formula; symmetry; theory; result
C10H9N3O2S2; P-1; r2SCAN+rVV10; "nearest neighbours (H–O) 1.00 Å; nearest neighbours (H–N) 1.04 Å; nearest neighbours (C–H) 1.08 Å; nearest neighbours (C–N) 1.30 Å; nearest neighbours (C–O) 1.34 Å; nearest neighbours (C–C) 1.38 Å"
chromium sesquioxide; R-3; r2SCAN+U; nearest neighbours (Cr–O) 1.98 Å
Ti₂MoPt; Fm-3m; r2SCAN; "nearest neighbours (Ti–Mo) 2.71 Å; nearest neighbours (Ti–Pt) 2.71 Å"
RbCeCoS3; Cmcm; r2SCAN+rVV10; "nearest neighbours (Co–S) 2.27 Å; nearest neighbours (Ce–S) 2.77 Å; nearest neighbours (Rb–S) 3.31 Å"
Na₂NpVO₆; C2/m; r2SCAN; "nearest neighbours (V–O) 1.82 Å; nearest neighbours (Np–O) 2.00 Å; nearest neighbours (Na–O) 2.36 Å"
RbAg₂IrBr₈; P-1; r2SCAN+rVV10; "nearest neighbours (Ir–Br) 2.45 Å; nearest neighbours (Ag–Br) 2.60 Å; nearest neighbours (Rb–Br) 3.39 Å"
CaSnF6; P312; r2SCAN; "nearest neighbours (Sn–F) 1.97 Å; nearest neighbours (Ca–F) 2.26 Å"
Sr₂AgZn₃; Fmmm; r2SCAN; "nearest neighbours (Zn–Zn) 2.56 Å; nearest neighbours (Ag–Zn) 2.65 Å; nearest neighbours (Sr–Ag) 3.36 Å"
La₂IrBr; R-3m; r2SCAN+rVV10; "nearest neighbours (La–Ir) 2.86 Å; nearest neighbours (La–Br) 3.37 Å"
LaNiRh; Imma; r2SCAN; "nearest neighbours (Ni–Ni) 2.55 Å; nearest neighbours (Ni–Rh) 2.64 Å; nearest neighbours (La–Ni) 3.02 Å"
Nb3PSe3; P63/m; r2SCAN; "nearest neighbours (Nb–P) 2.55 Å; nearest neighbours (Nb–Se) 2.58 Å"
La3RuSn2; Pnma; r2SCAN; "nearest neighbours (Ru–Sn) 2.75 Å; nearest neighbours (La–Ru) 2.87 Å; nearest neighbours (La–Sn) 3.21 Å"
RbPbAuS₂; Cmme; r2SCAN+rVV10; "nearest neighbours (Au–S) 2.32 Å; nearest neighbours (Pb–S) 2.92 Å; nearest neighbours (Rb–S) 3.33 Å"
C₁₈H₁₄O₂; P-1; r2SCAN+rVV10; "nearest neighbours (H–O) 1.00 Å; nearest neighbours (C–H) 1.08 Å; nearest neighbours (C–O) 1.25 Å; nearest neighbours (C–C) 1.37 Å"
TiCo₂Al₃; P4/mmm; r2SCAN; "nearest neighbours (Co–Al) 2.45 Å; nearest neighbours (Ti–Al) 2.83 Å"
SrCu2Te2; P-3m1; r2SCAN+rVV10; "nearest neighbours (Cu–Te) 2.63 Å; nearest neighbours (Sr–Te) 3.27 Å"